Simulation summary

Task: estimate the PET-OMAD-S (machine-learned potential) result for ReB2-type RuB₂ (No. 194) (uniaxially strained by +2% along [0001], zero transverse strain).
Answer: strain-induced change in total energy 7.676 meV atom⁻¹ and uniaxial stress (tension positive) 13.95 GPa

Q: What does MS2 give for AlInPAs (No. 160) (-1% (0001) biaxial strain)?
A: The strain-induced change in total energy is 2.485 meV atom⁻¹ and the avg. in-plane stress (+ = tension) is -1.659 GPa.

Task: estimate the r2SCAN result for Ag₈SF₆ (No. 148) (+1.5% (10-10) biaxial strain).
Answer: strain-induced change in total energy 0.696 meV atom⁻¹ and avg. in-plane stress (+ = tension) 0.472 GPa

Task: estimate the PET-OMat-S+D3(BJ) (machine-learned potential) result for InSbS₃ (No. 36) ([010] axis strained uniaxially by -2.4%).
Answer: strain-induced change in total energy 1.806 meV atom⁻¹ and uniaxial stress (tension positive) -1.064 GPa

Q: What does MACE-MPA-0+D3(BJ) (machine-learned potential) give for In₄Se₃S (No. 160) ([11-20] axis strained uniaxially by +1%)?
A: The strain-induced change in total energy is 0.508 meV atom⁻¹ and the uniaxial stress (tension positive) is 0.550 GPa.

Q: What does PBEsol give for TiAg₃F₇ (No. 160) ([11-20] axis strained uniaxially by -1%)?
A: The strain-induced change in total energy is 0.132 meV atom⁻¹ and the uniaxial stress (tension positive) is -0.300 GPa.

Task: estimate the PET-OMAD-S (machine-learned potential) result for Hg3ZnSeTe3 (Pmm2) (+1.6% biaxial strain in the (001) plane).
Answer: strain-induced change in total energy 1.874 meV atom⁻¹ and avg. in-plane stress (+ = tension) 0.592 GPa

Task: estimate the PET-OMAD-S (machine-learned potential) result for Al₃InN₂As₂ (No. 156) (+0.5% (11-20) biaxial strain).
Answer: strain-induced change in total energy 0.372 meV atom⁻¹ and avg. in-plane stress (+ = tension) 0.677 GPa

Q: What does HSE06 give for Cu₂Mg₂Ba (No. 139) ([001] axis strained uniaxially by +1.5%) (remark: doubtful)?
A: The strain-induced change in total energy is 0.484 meV atom⁻¹.

Task: estimate the TM result for TiO2(B) (C2/m) (+1% uniaxial strain along [010]).
Answer: strain-induced change in total energy 0.821 meV atom⁻¹ and uniaxial stress (tension positive) 2.481 GPa

Q: What does PBEsol give for ScAg₂NaCl₆ (No. 148) ([1-100] axis strained uniaxially by -1%)?
A: The strain-induced change in total energy is 0.191 meV atom⁻¹ and the uniaxial stress (tension positive) is -0.264 GPa.

Q: What does rVV10 give for ZrAg₂Cl₆ (No. 148) (+2% (0001) biaxial strain)?
A: The strain-induced change in total energy is 2.289 meV atom⁻¹ and the avg. in-plane stress (+ = tension) is 0.687 GPa.

Task: estimate the LDA result for PbSn₂GeSe₂Te₂ (No. 6) (biaxially strained by +1.6% in the (001) plane, cell otherwise fixed).
Answer: strain-induced change in total energy 3.889 meV atom⁻¹ and avg. in-plane stress (+ = tension) 1.395 GPa

Task: estimate the rVV10 result for AlIn₃S₆ (No. 8) (strained +2.4% in shear between [100] and [010]) (remark: doubtful: the cells may differ in a second way, such as a distortion that only some of them made, so their differences needn't come from the stated change).
Answer: strain-induced change in total energy -0.479 meV atom⁻¹ and shearing stress 0.415 GPa

Task: estimate the r2SCAN+D4+SOC result for TlKS₃ (No. 36) (strained +3.38% in shear between [001] and [010]).
Answer: strain-induced change in total energy 0.855 meV atom⁻¹ and shearing stress 0.307 GPa

Task: estimate the PBEsol result for Cu₂CaSiS₄ (No. 121) ([100] axis strained uniaxially by +0.8%).
Answer: strain-induced change in total energy 0.163 meV atom⁻¹ and uniaxial stress (tension positive) 0.345 GPa

Q: What does r2SCAN give for dolomite CaMgC2O6 (R-3) (+1.5% uniaxial strain along [0001])?
A: The strain-induced change in total energy is 0.491 meV atom⁻¹ and the uniaxial stress (tension positive) is 1.326 GPa.

Q: What does PET-OMAD-S (machine-learned potential) give for Sn₂TiHfC₄ (No. 156) (biaxially strained by -3% in the (11-20) plane, cell otherwise fixed)?
A: The strain-induced change in total energy is 29.31 meV atom⁻¹ and the avg. in-plane stress (+ = tension) is -10.85 GPa.

Task: estimate the PBEsol result for Ga₂AsSb (No. 156) ([11-20] axis strained uniaxially by +1.2%).
Answer: strain-induced change in total energy 0.898 meV atom⁻¹ and uniaxial stress (tension positive) 1.009 GPa

Task: estimate the MS0 result for Al₄N₃P (No. 215) (biaxially strained by +2.25% in the (001) plane, cell otherwise fixed).
Answer: strain-induced change in total energy 13.19 meV atom⁻¹ and avg. in-plane stress (+ = tension) 7.494 GPa

Q: What does rigid-ion Morse (force field) give for Ruddlesden-Popper SnBa₂O₄ (No. 139) ([110] axis strained uniaxially by +1%)?
A: The strain-induced change in total energy is 0.863 meV atom⁻¹ and the uniaxial stress (tension positive) is 1.677 GPa.

Q: What does PET-OMat-S (machine-learned potential) give for Y₂C₃N₆ (No. 12) (-1.2% (001) biaxial strain)?
A: The strain-induced change in total energy is 1.858 meV atom⁻¹ and the avg. in-plane stress (+ = tension) is -1.960 GPa.

Task: estimate the GFN1-xTB (tight binding) result for In₄P₃As (No. 156) ([0001] axis strained uniaxially by +0.8%).
Answer: strain-induced change in total energy 0.486 meV atom⁻¹ and uniaxial stress (tension positive) 0.739 GPa

Task: estimate the MACE-MPA-0 (machine-learned potential) result for Be₃CdS₃Se (No. 25) ([100] axis strained uniaxially by -1.5%).
Answer: strain-induced change in total energy 1.338 meV atom⁻¹ and uniaxial stress (tension positive) -1.620 GPa

Task: estimate the r2SCAN+SOC result for Si₃Ge₇ (No. 160) (+2% (0001) biaxial strain).
Answer: strain-induced change in total energy 10.26 meV atom⁻¹ and avg. in-plane stress (+ = tension) 3.604 GPa

Q: What does MEAM (force field) give for B1 AlN (-3% (110) biaxial strain)?
A: The strain-induced change in total energy is 36.38 meV atom⁻¹ and the avg. in-plane stress (+ = tension) is -24.58 GPa.

Task: estimate the PET-OMAD-S (machine-learned potential) result for zinc-blende InP (F-43m) (+1.2% shear strain between [110] and [001]).
Answer: strain-induced change in total energy 0.525 meV atom⁻¹ and shearing stress 0.534 GPa

Task: estimate the PBEsol result for Cu2GeS2Te (Imm2) (+2% uniaxial strain along [010], other dimensions held).
Answer: strain-induced change in total energy 3.186 meV atom⁻¹ and uniaxial stress (tension positive) 2.469 GPa

Task: estimate the Tersoff (force field) result for β-BeO (+1.2% (100) biaxial strain).
Answer: strain-induced change in total energy 3.362 meV atom⁻¹ and avg. in-plane stress (+ = tension) 5.579 GPa

Q: What does rigid-ion Morse (force field) give for ZnMgO₂ (No. 65) (+1.5% (001) biaxial strain)?
A: The strain-induced change in total energy is 1.759 meV atom⁻¹ and the avg. in-plane stress (+ = tension) is 1.595 GPa.

Task: estimate the r2SCAN+D3(BJ)-ATM result for GeSi₅N₈ (No. 216) ([111] axis strained uniaxially by +0.8%).
Answer: strain-induced change in total energy 1.252 meV atom⁻¹ and uniaxial stress (tension positive) 5.918 GPa

Task: estimate the PBEsol result for Fr2NaGaCl5F (I4mm) (+5.4% shear strain between [110] and [001]).
Answer: strain-induced change in total energy 3.884 meV atom⁻¹ and shearing stress 0.901 GPa